First-principles data

K$_{2}$Ge$_{2}$O$_{3}$ [I2$_{1}$3]; the Wannier-Mott model (on r2SCAN's masses and permittivity) (remark: by the Wannier-Mott model); theoretical binding energy of the exciton associated with the optical gap 0.17 eV
InAsO$_{4}$ [P2/c]; the Wannier-Mott model (on r2SCAN's masses and permittivity); theoretical binding energy of the exciton associated with the optical gap 0.16 eV
defect chalcopyrite Ga$_{2}$CdTe$_{4}$; the Wannier-Mott model (on r2SCAN's masses and permittivity) (remark: by the Wannier-Mott model); theoretical binding energy of the exciton associated with the optical gap 0.02 eV